DFT results

compound & space group & theory & remark & highest zone-center phonon [cm⁻¹] \\
\hline
Cu5Ga & Cmmm & DFT (r2SCAN) & without LO-TO splitting & 237 \\